According to GGA-PBEsol, HfCoSi (R-3m) has an elastic constant C33 of 206.8 GPa, an elastic constant C44 of 94.38 GPa, a Poisson's ratio (Hill average) of 0.333, a longitudinal speed of sound in a polycrystal of 5.055 km/s, a transverse speed of sound in a polycrystal of 2.531 km/s and an elastic Debye temperature of 336.6 K. According to r²SCAN, Ba1 O2 Sr1 (P4/mmm) has an elastic constant C33 of 152.0 GPa, an elastic constant C44 of 42.46 GPa, a Poisson's ratio (Hill average) of 0.267, a longitudinal speed of sound in a polycrystal of 5.108 km/s, a transverse speed of sound in a polycrystal of 2.878 km/s and an elastic Debye temperature of 355.0 K. According to HISS, Al3 Mo1 Ru4 (P4/mmm) has an elastic constant C33 of 485.4 GPa, an elastic constant C44 of 135.4 GPa, a Poisson's ratio (Hill average) of 0.265, a longitudinal speed of sound in a polycrystal of 7.177 km/s, a transverse speed of sound in a polycrystal of 4.061 km/s and an elastic Debye temperature of 567.2 K. At the GGA-PBEsol level, Ca7 O2 Sb3 (I4/mmm) shows an elastic constant C33 of 55.24 GPa, an elastic constant C44 of 31.90 GPa, a Poisson's ratio (Hill average) of 0.265, a longitudinal speed of sound in a polycrystal of 4.763 km/s, a transverse speed of sound in a polycrystal of 2.692 km/s and an elastic Debye temperature of 311.0 K. At the GGA-PBEsol level, In2 O5 Se1 Sr3 (P4/mmm) shows an elastic constant C33 of 93.74 GPa, an elastic constant C44 of 16.11 GPa, a Poisson's ratio (Hill average) of 0.359, a longitudinal speed of sound in a polycrystal of 4.582 km/s, a transverse speed of sound in a polycrystal of 2.150 km/s and an elastic Debye temperature of 278.8 K. At the HSE06 level, Pd1 Ru8 (I4/mmm) shows an elastic constant C33 of 514.0 GPa, an elastic constant C44 of 260.9 GPa, a Poisson's ratio (Hill average) of 0.245, a longitudinal speed of sound in a polycrystal of 6.838 km/s, a transverse speed of sound in a polycrystal of 3.974 km/s and an elastic Debye temperature of 552.5 K. At the HSE06 level, F1 S1 Sc1 (P4/nmm) shows an elastic constant C33 of 217.7 GPa, an elastic constant C44 of 53.24 GPa, a Poisson's ratio (Hill average) of 0.292, a longitudinal speed of sound in a polycrystal of 7.352 km/s, a transverse speed of sound in a polycrystal of 3.984 km/s and an elastic Debye temperature of 553.5 K. According to r²SCAN, YbAg2P2 (P-3m1) (on the lattice of YbZn2P2) has an elastic constant C33 of 141.7 GPa, an elastic constant C44 of 50.20 GPa, a Poisson's ratio (Hill average) of 0.331, a longitudinal speed of sound in a polycrystal of 4.441 km/s, a transverse speed of sound in a polycrystal of 2.231 km/s and an elastic Debye temperature of 282.0 K. At the r²SCAN level, Cu4 Sb1 Sn1 (P4mm) shows an elastic constant C33 of 189.1 GPa, an elastic constant C44 of 40.06 GPa, a Poisson's ratio (Hill average) of 0.315, a longitudinal speed of sound in a polycrystal of 4.316 km/s, a transverse speed of sound in a polycrystal of 2.245 km/s and an elastic Debye temperature of 297.4 K. At the HSE06 level, N2 Se1 Ti2 (P-3m1) (same cell size and shape as Ti2N2S) shows an elastic constant C33 of 365.3 GPa, an elastic constant C44 of 136.5 GPa, a Poisson's ratio (Hill average) of 0.296, a longitudinal speed of sound in a polycrystal of 7.999 km/s, a transverse speed of sound in a polycrystal of 4.305 km/s and an elastic Debye temperature of 626.3 K. According to GGA-PBEsol, As2 Ni1 Zr2 (P63/mmc) has an elastic constant C33 of 176.4 GPa, an elastic constant C44 of 102.2 GPa, a Poisson's ratio (Hill average) of 0.284, a longitudinal speed of sound in a polycrystal of 5.770 km/s, a transverse speed of sound in a polycrystal of 3.169 km/s and an elastic Debye temperature of 408.6 K. At the r²SCAN level, Co2 Cu3 Mo3 (R32) (remark: doubtful: a missing or small moment may come from starting with too little spin, or none) shows an elastic constant C33 of 309.6 GPa and an elastic constant C44 of 55.30 GPa. At the GGA-PBEsol level, Hg1 Pd2 Sc3 (P4/mmm) shows an elastic constant C33 of 141.2 GPa, an elastic constant C44 of 53.18 GPa, a Poisson's ratio (Hill average) of 0.339, a longitudinal speed of sound in a polycrystal of 4.414 km/s, a transverse speed of sound in a polycrystal of 2.181 km/s and an elastic Debye temperature of 275.3 K. According to LDA, C1 Cd1 Mn1 Sc2 (P4/mmm) (remark: not the ground state; doubtful) has an elastic constant C33 of 386.4 GPa, an elastic constant C44 of 74.66 GPa, a Poisson's ratio (Hill average) of 0.252, a longitudinal speed of sound in a polycrystal of 6.541 km/s, a transverse speed of sound in a polycrystal of 3.768 km/s and an elastic Debye temperature of 505.2 K. At the r²SCAN level, Ti5WMn4 (P4/mmm) (at 4 GPa) shows an elastic constant C33 of 300.7 GPa, an elastic constant C44 of 46.94 GPa, a Poisson's ratio (Hill average) of 0.382, a longitudinal speed of sound in a polycrystal of 5.939 km/s, a transverse speed of sound in a polycrystal of 2.594 km/s and an elastic Debye temperature of 367.8 K. According to r²SCAN, Bi1 Hf2 K1 O6 (R3) has an elastic constant C33 of 186.4 GPa, an elastic constant C44 of 76.92 GPa, a transverse speed of sound in a polycrystal of 3.049 km/s and an elastic Debye temperature of 417.7 K.